Computed values

We ran transition-state theory on rev-vdW-DF2//r2SCAN+rVV10 on the reaction Mo(CO)6 → Mo(CO)5* + CO* on W(110), with half a layer of O in threefold hollows (2×1) (1.13 nm² cell, gas at 10 Pa) (remark: this method missed its lab check on sticking probabilities; a bond of the adsorbed molecule is much longer than in the gas; the product can fall back, so it assumes a further step that takes 1 s) and found that its log₁₀ of the net reaction rate per surface site (s⁻¹) at 150 °C, side reactions ignored is -3.6, its log₁₀ of the net reaction rate per surface site (s⁻¹) at 250 °C, side reactions ignored is -5.7, its log₁₀ of the net reaction rate per surface site (s⁻¹) at 350 °C, side reactions ignored is -7.1 and its log₁₀ of the net reaction rate per surface site (s⁻¹) at 450 °C, side reactions ignored is -8.1.
We ran transition-state theory on ωB97M-V//r2SCAN+rVV10 on the reaction O-H* + HfCl4 → O-HfCl3* + HCl at a full inhibitor layer of phenylphosphonic acid (bound by PhPO3H2 + OH* → PC6H5O3* + H* + H2O; 3.3 per nm²), less one molecule per cell, on amorphous HfO2 with 6.7 OH/nm² (supercell area 1.19 nm², p_gas = 10 Pa) (remark: not checked against measurements; from a constrained structure, not a true saddle; one patch of a glass that a learned potential made; the true top may be higher; with estimated vibrations) and found that its log₁₀ of the net reaction rate per surface site (s⁻¹) at 150 °C, side reactions ignored is -3.2, its log₁₀ of the net reaction rate per surface site (s⁻¹) at 250 °C, side reactions ignored is -0.1 and its log₁₀ of the net reaction rate per surface site (s⁻¹) at 350 °C, side reactions ignored is 1.8.
When the reaction O-H* + Mn(iPr-amd)2 → O-Mn(iPr-amd)* + HiPr-amd (Mn(iPr-amd)2 = bis(N,N'-diisopropylacetamidinato)manganese) at a full inhibitor layer of (dimethylamino)trimethylsilane (bound by SiMe3(NMe2) + H* → SiC3H9* + C2H7N; 2.8 per nm²), less one molecule per cell, on amorphous SiO2 with 4.1 OH/nm² (supercell area 1.45 nm², p_gas = 10 Pa) is calculated with transition-state theory on ωB97M-V//r2SCAN+rVV10 (remark: not checked against measurements; crowded by its periodic images; one patch of a glass that a learned potential made; the slab has a lower form; with estimated vibrations), the log₁₀ of the net reaction rate per surface site (s⁻¹) at 150 °C, side reactions ignored is 0.4, the log₁₀ of the net reaction rate per surface site (s⁻¹) at 250 °C, side reactions ignored is -0.8 and the log₁₀ of the net reaction rate per surface site (s⁻¹) at 350 °C, side reactions ignored is -1.6.
We ran transition-state theory on r2SCAN+rVV10 on the reaction ZrCp(NMe2)3 → Zr(C5H5)(NMe2)2* + NMe2* (ZrCp(NMe2)3 = (cyclopentadienyl)tris(dimethylamido)zirconium) on bare TiN(100) (1.16 nm² cell, gas at 10 Pa) (remark: this method missed its lab check on sticking probabilities; a higher saddle may lie on the way; a structure isn't fully relaxed; crowded by its periodic images; the product can fall back, so it assumes a further step that takes 1 s) and found that its log₁₀ of the net reaction rate per surface site (s⁻¹) at 150 °C, side reactions ignored is 3.0, its log₁₀ of the net reaction rate per surface site (s⁻¹) at 250 °C, side reactions ignored is 4.0, its log₁₀ of the net reaction rate per surface site (s⁻¹) at 350 °C, side reactions ignored is 3.8 and its log₁₀ of the net reaction rate per surface site (s⁻¹) at 450 °C, side reactions ignored is 1.3.
We ran transition-state theory on optB88-vdW//r2SCAN+rVV10 on the reaction Cu(dmap)2 → C10H23CuN2O2* + H* (by C-H scission; Cu(dmap)2 = bis(1-dimethylamino-2-propoxo)copper) on bare Cu(111) (1.48 nm² cell, gas at 10 Pa) (remark: r2SCAN+rVV10 missed its lab check on sticking probabilities; a lower, reacted state exists; assumes that the H is carried off; with estimated vibrations) and found that its log₁₀ of the net reaction rate per surface site (s⁻¹) at 150 °C, side reactions ignored is 1.3, its log₁₀ of the net reaction rate per surface site (s⁻¹) at 250 °C, side reactions ignored is 3.4, its log₁₀ of the net reaction rate per surface site (s⁻¹) at 350 °C, side reactions ignored is 4.1 and its log₁₀ of the net reaction rate per surface site (s⁻¹) at 450 °C, side reactions ignored is 4.1.
When the reaction Si(OH)(OtBu)3 → C12H27O4Si* + H* (by O-H scission; Si(OH)(OtBu)3 = tris(tert-butoxy)(hydroxy)silane) at a full inhibitor layer of aniline (bound by aniline → C6H6N* + ½ H2; 1.9 per nm²) on bare Ru(0001) surface (supercell area 1.57 nm², p_gas = 10 Pa) is calculated with transition-state theory on optB88-vdW//r2SCAN+rVV10 (remark: not checked against measurements; assumes that the H is carried off; with estimated vibrations), the log₁₀ of the net reaction rate per surface site (s⁻¹) at 150 °C, side reactions ignored is 4.2, the log₁₀ of the net reaction rate per surface site (s⁻¹) at 250 °C, side reactions ignored is 4.2 and the log₁₀ of the net reaction rate per surface site (s⁻¹) at 350 °C, side reactions ignored is 4.1.